Calculated properties

PBEsol ΔSCF on r2SCAN geometries gives a pair made of boron replacing carbon and vanadium replacing silicon in 4H-silicon carbide (space group No. 186) (4H polytype, charge 0, on the C site with 4 Si at 1.89 Å and the Si site with 4 C at 1.88 to 1.89 Å, atom: B with 1 V at 1.94 Å and 3 Si at 1.95 Å, part of the defect) (remark: such values missed their lab check, which had only other elements) a B 1s core-level binding energy shift relative to substitutional B on the Si site in charge state -1 of -2.70 eV.
PBEsol ΔSCF on r2SCAN+rVV10 geometries gives a B atom (bonded to 3 F, and to O of the surface) of intact adsorbed BF3 on a-HfO2 (6.7 F/nm²) (adsorbed at a surface density of 0.84 × 10¹⁴ per cm²) (remark: not checked against measurements; one small patch, and a learned potential made the glass; the surface is metastable, as it has a lower form) a shift in B 1s core ionisation energy relative to boron attached to 3 F in BF3 gas of -3.03 eV.
PBEsol ΔSCF on r2SCAN+rVV10 geometries gives a B atom (in B2H6; bonded to 3 H, and to O of the surface) of reacted B2H6 (rearranged) on hydroxyl-terminated hexagonal La2O3(0001) with a surface OH density of 10.0 nm⁻² (adsorbed at a surface density of 0.83 × 10¹⁴ per cm²) (remark: not checked against measurements; one of several forms of this termination; the surface is metastable, as it has a lower form; other products may be lower; a little less sure, as it converged slowly) a B 1s binding energy shift relative to B bonded to 4 H and B in gas-phase B2H6 of -3.15 eV.
HSE06 ΔSCF on r2SCAN geometries gives a pair made of carbon replacing nitrogen and magnesium replacing boron in hexagonal boron nitride (at the measured lattice, charge 0, atom: B with 2 N at 1.42 to 1.47 Å and 1 C at 1.47 Å, 1.5 Å from the defect) (remark: such values missed their lab check, which had only other elements) a B 1s core-electron binding energy shift (ΔCEBE) relative to the pristine lattice of -0.90 eV.
r2SCAN ΔSCF gives B on Si's site next to interstitial Cu in alpha-quartz SiO2 (space group P3221) (charge 0, atom: B with 4 O at 1.42 to 1.54 Å, part of the defect) (remark: such values missed their lab check, which had only other elements) a B 1s core-level binding energy shift relative to substitutional B on the Si site in charge state -1 of 1.34 eV, an initial-state component of the B 1s XPS chemical shift, referenced to boron substituting for silicon in the -1 charge state of 1.43 eV and a final-state screening term in ΔEB(B 1s) relative to B_Si(q = -1) of -0.09 eV.
PBEsol ΔSCF on r2SCAN geometries gives a pair made of boron replacing beryllium and interstitial hydrogen in wurtzite beryllium oxide (charge -2, atom: B with 1 H at 1.13 Å, 2 O at 1.58 to 1.59 Å and 2 Be at 1.85 to 1.92 Å, part of the defect) (remark: such values missed their lab check, which had only other elements) a B 1s core-level binding energy shift relative to substitutional B on the Be site in charge state +1 of -7.22 eV.
PBEsol ΔSCF on r2SCAN geometries predicts that a pair made of boron replacing magnesium and nitrogen replacing oxygen in magnesium oxide (charge -2, atom: B with 1 N at 1.34 Å and 4 Mg at 2.50 to 2.51 Å, part of the defect) (remark: such values missed their lab check, which had only other elements) has a B 1s core-level binding energy shift relative to substitutional B on the Mg site in charge state +1 of -6.07 eV.
PBEsol ΔSCF on r2SCAN+rVV10 geometries gives a B atom (in B2H5; bonded to 3 H and B, and to N of the surface; B-B 1.85 Å, B-surface N 1.59 Å) of reacted B2H6 (split into B2H5 (on N and Si) and H (on Si)) on adsorbate-free β-Si3N4(0001) (adsorbed at a surface density of 0.67 × 10¹⁴ per cm²) (remark: not checked against measurements; the surface is metastable, as it has a lower form; other products may be lower) a B 1s binding energy shift relative to B bonded to 4 H and B in gas-phase B2H6 of -1.24 eV.
RPBE ΔSCF on r2SCAN+rVV10 geometries gives a B atom (in BCl2; bonded to 2 Cl, and to 3 Cu of the surface) of the adsorbed product of the step BCl3 → BCl2* + Cl* on clean (111) surface of copper (adsorbed at a surface density of 1.14 × 10¹⁴ per cm²) (remark: not checked against measurements; the product may have lower forms) a XPS chemical shift of B 1s vs. B bonded to 3 Cl in BCl3(g) (adsorbate-free surface work function added) of -4.81 eV.
r2SCAN ΔSCF predicts that a pair made of boron replacing aluminum and gallium replacing aluminum in aluminum nitride (charge 0, atom: B with 4 N at 1.66 to 1.69 Å, part of the defect) (remark: such values missed their lab check, which had only other elements) has a B 1s core-level binding energy shift relative to substitutional B on the Al site in charge state 0 of -0.02 eV, an initial-state component of the B 1s XPS chemical shift, referenced to boron substituting for aluminum in the 0 charge state of -0.02 eV and a final-state screening term in ΔEB(B 1s) relative to B_Al(q = 0) of 0.00 eV.